DFT results

| Crystal | Case | Theory | Remark | Result |
|---|---|---|---|---|
| methylated amorphous SiO2 (a model of SiOCH), with 2.8 Si-CH3 and 1.4 OH per nm² | reaction O-H* + Ru(EtCp)(NC4H4) → O-Ru(EtCp)* + pyrrole (Ru(EtCp)(NC4H4) = (ethylcyclopentadienyl)(pyrrolyl)ruthenium), 1.45 nm² cell, gas at 10 Pa | transition-state theory on optB88-vdW//r2SCAN+rVV10 | not checked against measurements; one patch of a glass that a learned potential made; the slab may have a lower form | Arrhenius activation energy for desorption of the gaseous product at 250 °C 1.21 eV; common logarithm of k_des in s⁻¹ for the volatile product at 250 °C 5.7 |
| amorphous InGaZnO4 | O atom (bonded to 1 In, 2 Ga and 1 Zn; 2.75 Å from the defect) at interstitial H (charge -1; as H on metal; nearest metals Ga at 1.6 Å, Ga at 2.6 Å, In at 2.7 Å, Zn at 2.9 Å and Ga at 3.0 Å) | LAK on r2SCAN geometries | such values missed their lab check; a learned potential made the glass; usually not the lowest form at this charge | nuclear quadrupole coupling constant C_Q of ¹⁷O 2.18 MHz |